bare Ge(100), with buckled dimers (p(2×2)), surface Ge atom (bonded to 3 Ge, and to Cl of the adsorbate; 0.5 Å below the adsorbate-free surface's top heavy atom) beside the adsorbed product of the step AlCl3 → AlCl2* + Cl*, coverage 0.78 per nm² by HSE06 ΔSCF on r²SCAN+rVV10 geometries (remark: its lab check passed, but had no case like this; a 3p hole stands in for the 3d one; the product may have lower forms) -> Ge 3d5/2 BE (vs. E_vac of the adsorbate-free surface, one-point calibration to experiment) 34.38 eV, XPS chemical shift of Ge 3d5/2 from the substrate component 0.56 eV
Si0.5Ge0.5(100) passivated with OH on the Si end and H on the Ge end of every dimer, switching sides from one dimer to the next in the row, surface Ge atom (bonded to H and 2 Ge, and to C of the adsorbate; 1.5 Å below the adsorbate-free surface's top heavy atom) beside reacted hexafluorobutadiene (inserted into a surface Ge-Si bond), coverage 0.82 per nm² by r²SCAN ΔSCF on r²SCAN+rVV10 geometries (remark: its lab check passed, but had no case like this; one random arrangement of the alloy; a 3p hole stands in for the 3d one; other products may be lower) -> Ge 3d5/2 BE (vs. E_vac of the adsorbate-free surface, one-point calibration to experiment) 33.95 eV, XPS chemical shift of Ge 3d5/2 from the substrate component 0.63 eV, Ge 3d5/2 XPS shift due to initial-state effects, measured from the substrate's own peak 0.32 eV, final-state component of the Ge 3d5/2 CLS (referenced to the substrate line) 0.31 eV